First-principles data

CsK₂TlCl₄ (cesium potassium thallium chloride) in P2/m, +0.8% (001) biaxial strain
functional: MACE-MPA-0 (machine-learned potential)
cell volume per atom: 36 Å³/atom

TiIrZn₂ intermetallic in F-43m
functional: HSE06
remark: doubtful: it includes the strain energy of another functional's geometry
formation energy per atom: -0.5 eV atom⁻¹

BaSiO₃ in R-3m, under uniaxial strain of -3% in the [1-100] direction
functional: AM05
elastic strain energy: 8.889 meV per atom
uniaxial normal stress (compression negative): -8.144 GPa

Cu3Ir4Ga2 in P-3m1
functional: MACE-MPA-0 (machine-learned potential)
compression modulus: 220 GPa

ZnCu₂SiSe₂Te₂ in Fmm2, under uniaxial strain of -1% in the [001] direction
functional: r2SCAN
elastic strain energy: 0.366 meV per atom
uniaxial normal stress (compression negative): -0.490 GPa

MgPd₂Ag intermetallic in Fm-3m
functional: PBEsol
density of states within about 0.2 eV of the Fermi energy: 0.198 states/eV per atom
average vF: 9.436 10⁵ m/s
Hill-averaged shear modulus GH: 28.31 GPa
Young's modulus (Voigt–Reuss–Hill average): 79.24 GPa
elastic modulus C11: 136.1 GPa
elastic modulus C12: 129.0 GPa

4H-SiC, (0001) plane strained biaxially by -3.6%, remaining dimensions unchanged
functional: DD-RSH-CAM
theoretical direct band gap: 4.538 eV
experimental value: unstrained SiC (cubic, F-43m): smallest direct gap = 6.0 eV (300 K)

Cs₂SnHgCl₆ (cesium tin mercury chloride) in R-3
functional: PBEsol
mean clamped-ion dielectric constant: 6.277
directionally averaged long-wavelength refractive index: 2.505

CaSrNH in R3m
functional: PET-OMAD-S (machine-learned potential)
cell volume per atom: 17 Å³/atom

Mg₃Ca intermetallic in Fm-3m
functional: MACE-MPA-0 (machine-learned potential)
formation energy per atom: 0.0 eV atom⁻¹

CdCu₂SiS₂Te₂ in C2, under uniaxial strain of -1% in the [001] direction
functional: AM05+U
cell volume per atom: 23 Å³/atom

Cu2InScO4 in P2/m, on the lattice of Cu2InAlO4
functional: HSE06
theoretical direct band gap: 3.248 eV